Simulation summary

the reaction SiH3SiH2* → SiH3* + SiH2* on Si-terminated hexagonal MoSi2(10-11) by rev-vdW-DF2 (remark: this method missed its lab check; a bond is so stretched that an adsorbate may be little more than its pieces; further bonds break past the saddle) -> E_TS − E_IS, with the adsorbed reactant as initial state 0.25 eV
non-crystalline InGaZnO₄ with 6.9 surface OH groups per square nanometer, reaction O-H* + Hf(NMe2)4 → O-Hf(NMe2)3* + HNMe2 (Hf(NMe2)4 = tetrakis(dimethylamido)hafnium) at a full inhibitor layer of butanethiol (bound by BuSH + OH* → C4H9S* + H2O; 5.2 per nm²), less one molecule per cell,, 1.16 nm² slab cell, gas phase at 10 Pa by transition-state theory on r2SCAN+rVV10 (remark: not checked against measurements; a surface atom is drawn up, over an unknown barrier; an unconfirmed saddle; one patch of a glass that a learned potential made; the slab has a lower form; with estimated vibrations) -> log10 of the net turnover frequency in s⁻¹ at 150 °C, neglecting competing reactions -14.4, log10 of the net turnover frequency in s⁻¹ at 250 °C, neglecting competing reactions -12.6, log10 of the net turnover frequency in s⁻¹ at 350 °C, neglecting competing reactions -11.4
Si(111) with a monolayer of H (one on each outermost Si atom), etch step (*Si)SiH2(OH) + H(g) → *Si• + SiH3(OH)(g) (H• breaking the last Si-Si back bond), lateral cell size: 1.15 nm² by HSE06-D3(BJ)//r2SCAN+rVV10 with a CCSD(T) cluster correction (remark: not checked against measurements) -> net energy change from isolated reactants to isolated products -0.94 eV
amorphous In-Ga-Zn oxide (In:Ga:Zn = 1:1:2), O atom (bonded to 1 In, 1 Ga and 2 Zn; 3.23 Å from the defect) at interstitial H (charge -1; as H on metal; nearest metals Zn at 1.7 Å, Zn at 1.9 Å, In at 2.2 Å, Zn at 2.7 Å and Ga at 3.5 Å) by LAK on r2SCAN geometries (remark: such values missed their lab check; a learned potential made the glass; usually not the lowest form at this charge) -> ¹⁷O quadrupole coupling constant (C_Q) 3.47 MHz
gas-phase formation of SiCl₃OCH(CH₃)₂ and H₂ from SiHCl₃ and CH₃CH(CH₃)OH by protonolysis by ωB97X-D3(BJ) -> entropy of activation at 298 K with respect to the free reactants (singlet channel, 1 bar standard state) -178.7 J/(mol K), zero-point vibrational energy contribution to the enthalpy of activation from separated reactants along the singlet path -6.4 kJ/mol
initially bare amorphous HfO2, after replacing 0.8 O per nm² by 2 Cl each, reaction O(surface) + 2 HCl(g) → 2 Cl(surface) + H2O(g), 1.20 nm² cell by r2SCAN+rVV10 (remark: not checked against measurements; one patch of a glass that a learned potential made) -> mean energy change of the reaction on going from zero to this coverage -2.87 eV
gas-phase insertion MoH2Cp2 + SiH2 → MoH(SiH3)Cp2 by PW6B95-D3(BJ)//ωB97X-D3(BJ) (remark: the same calculation in ωB97M-V missed its lab check on transition metals' reaction enthalpies) -> ΔH_r(T = 298 K) -276.7 kJ/mol
gas-phase ligand-exchange reaction MoO₂Br₂ + Al(CH₃)₃ → MoO₂(CH₃)Br + Al(CH₃)₂Br by transition-state theory with Eckart tunneling on PBE0-D3(BJ)//ωB97X-D3(BJ) (remark: not checked against measurements; overstated, as the saddle lies below the reactants) -> base-10 logarithm of the limiting high-pressure rate constant k_∞ in cm³ molecule⁻¹ s⁻¹ at 100 °C -10.7, base-10 logarithm of the limiting high-pressure rate constant k_∞ in cm³ molecule⁻¹ s⁻¹ at 200 °C -11.6, base-10 logarithm of the limiting high-pressure rate constant k_∞ in cm³ molecule⁻¹ s⁻¹ at 300 °C -12.2, base-10 logarithm of the limiting high-pressure rate constant k_∞ in cm³ molecule⁻¹ s⁻¹ at 400 °C -12.6
gaseous VCp, name: (cyclopentadienyl)vanadium by CCSD(T)//ωB97X-D3(BJ) (remark: not checked against measurements) -> vertical EA 0.40 eV
the gas-phase reaction RuO4 + Si(NH2)4 → RuO3(NHSi(NH2)3)(OH), second reactant: a molecular model of an amino group; surface modeled: silicon nitride by ωB97X-D3(BJ) (remark: spin-contaminated) -> entropy of activation at 298 K with respect to the free reactants (singlet channel, 1 bar standard state) -140.9 J/(mol K), zero-point vibrational energy contribution to the enthalpy of activation from separated reactants along the singlet path -11.3 kJ/mol
reaction SiOCH(CH3)2* → CH3CH(CH3)O* + Si* on Si-terminated C49-TiSi2(021) (axes a < c < b) by RPBE//rev-vdW-DF2 (remark: not checked against measurements) -> Δ_rE for separately adsorbed species 0.14 eV
the reaction acac* + NH3* → Hacac* + NH2* on Rh(211), Hacac: acetylacetone (enol), acac: acetylacetonate by RPBE//rev-vdW-DF2 (remark: not checked against measurements) -> Δ_rE for separately adsorbed species -0.02 eV
Co solute at the Ir Σ5(210)[001] STGB (fcc), substitutional at Ir site, 6.05 solute atoms/nm² by r2SCAN -> shortest Co–Ir interatomic distance 2.32 Å, net atomic charge of the Co solute from Bader analysis 0.54 e, additional expansion perpendicular to the boundary plane vs. the clean boundary -0.25 Å, magnetic moment of the Co impurity 1.95 μB
gas-phase ion-pair formation e⁻ + SiCl3(Me-amd) → SiCl3⁻ + Me-amd⁺ (rearranged) + e⁻, Me-amd: N,N'-dimethylacetamidinato by B2GP-PLYP-D3(BJ)//ωB97X-D3(BJ) (remark: not checked against measurements) -> thermochemical onset at 0 K 9.69 eV
zinc(II) oxide, substitutional P impurity at the O site, charge 0, spin 1/2, about C1 symmetry, nucleus: Zn with 3 O at 1.94 to 1.97 Å and 1 P at 2.27 Å, 2.27 Å from the atom with the most spin by r2SCAN on HSE06 geometries (remark: the isotropic part lacks core polarization) -> isotropic hyperfine coupling constant of ⁶⁷Zn 6.68 MHz, axial component (A∥ − A_iso)/2 of the ⁶⁷Zn hyperfine tensor 5.57 MHz
amorphous In-Ga oxide (In:Ga = 3:1), In atom (bonded to 5 O at 2.02 to 2.34 Å), defect-free, quenched sample 2 by LAK on r2SCAN geometries (remark: such values missed their lab check, which had only other elements; a learned potential made the glass) -> indium-115 quadrupolar coupling C_Q 362 MHz
HfZrO4 (space group Pc), Mg on Hf's site next to N on O's site, polar orthorhombic phase, Hf and Zr in alternate (001) planes, charge +3, on the O site with 2 Hf at 2.04 to 2.13 Å and 1 Zr at 2.17 Å by r2SCAN (remark: such values missed their lab check) -> initial-state O 1s core-level binding energy shift relative to the pristine crystal for an atom 1.3 Å from the defect center 4.55 eV, initial-state O 1s core-level binding energy shift relative to the pristine crystal for an atom 1.5 Å from the defect center 4.32 eV, initial-state O 1s core-level binding energy shift relative to the pristine crystal for an atom 2.2 Å from the defect center 0.22 eV, initial-state O 1s core-level binding energy shift relative to the pristine crystal for an atom 2.5 Å from the defect center 0.27 eV, initial-state O 1s core-level binding energy shift relative to the pristine crystal for an atom 3.1 Å from the defect center 0.43 eV, initial-state ΔE_B(O 1s) w.r.t. perfect crystal (one atom at r = 3.2 Å from defect center, 4th highest value of 4 site types at this r) -0.04 eV
GaAs(100)-(2×2), ending in As-S pairs, surface As atom (bonded to S and 2 Ga; level with the surface's top heavy atom; one of 4 alike) by PBEsol ΔSCF on r2SCAN+rVV10 geometries (remark: its lab check passed, but had no case like this) -> As 3d5/2 core-level shift with respect to the substrate line 0.32 eV
β-Si₃N₄(0001) with mixed NH₂ (6.0 per nm²) and NH (6.0 per nm²) termination, reaction N-H* + Sn(NMe2)4 → N-Sn(NMe2)3* + HNMe2 (first ligand exchange), 1.50 nm² simulation cell by RPBE//r2SCAN+rVV10 (remark: not checked against measurements) -> pre-reaction adsorption energy, negative when bound 0.46 eV, E(separated products) − E(separated reactants) 0.40 eV, reaction energy at the most stable site found, from separated reactants to separated products 0.30 eV, E_rxn with the gaseous product still adsorbed, relative to the separated reactants 1.87 eV
W(OH)Cl₄* dissociation to WCl₄* + OH* on Si-terminated WSi₂(112) (tetragonal phase) by r2SCAN+rVV10//rev-vdW-DF2 (remark: the same calculation in rev-vdW-DF2 missed its lab check; the surface itself rearranges; a reactant or product has no intact minimum) -> E_TS − E_IS, with the adsorbed reactant as initial state 0.48 eV
gas-phase dissociative electron attachment e⁻ + Ru(allyl)Br(CO) → Ru(allyl)Br⁻ + CO by ωB97M-V//ωB97X-D3(BJ) (remark: not checked against measurements; far from the other functionals) -> thermochemical onset at 0 K -0.03 eV
clean Mo(110), reaction MoO2Cl2 → MoO2Cl* + Cl* at a full inhibitor layer of benzaldehyde (bound by benzaldehyde → C7H5O* + ½ H2; 2.0 per nm²), 1.54 nm² slab cell, gas phase at 10 Pa by transition-state theory on optB88-vdW//r2SCAN+rVV10 (remark: not checked against measurements; the inhibitors move aside, over an unknown barrier; the product can fall back, so it assumes a further step that takes 1 s; with estimated vibrations) -> log10 of the net turnover frequency in s⁻¹ at 250 °C, neglecting competing reactions -8.0, log10 of the net turnover frequency in s⁻¹ at 400 °C, neglecting competing reactions -6.3, log10 of the net turnover frequency in s⁻¹ at 550 °C, neglecting competing reactions -6.4
transition state of the gas-phase reaction Hf(MeCp)2(CH3)2 + HOSiH2OSiH2OH → Hf(OSiH2OSiH2OH)(MeCp)(CH3)2 + MeCpH, singlet path; second reactant: a molecular model of a pair of neighbouring silanols; surface modeled: silica; MeCpH: 1-methylcyclopentadiene by ωB97X-D3(BJ) (remark: another of the model's groups binds in the highest saddle, which may lie too low) -> forming H–C bond length 1.49 Å, forming-bond H-C Mayer BO 0.46
clean Ru(0001), MoCl5 adsorbed on a full inhibitor layer of butylphosphonic acid (bound by BuPO3H2 → PC4H10O3* + ½ H2; 5.7 per nm²), less one molecule per cell,, 1.57 nm² periodic slab model by transition-state theory on optB88-vdW//r2SCAN+rVV10 (remark: not checked against measurements; each molecule is taken to wait as the bound ion; the adsorbed precursor is ionized, so this holds only at about one per cell; the reference layer relaxed to a lower form; with estimated vibrations) -> Arrhenius parameter E_a of molecular desorption at 400 °C 1.80 eV, lg(k_des/s⁻¹), molecular desorption, T = 250 °C -0.5, lg(k_des/s⁻¹), molecular desorption, T = 400 °C 3.4, lg(k_des/s⁻¹), molecular desorption, T = 550 °C 5.8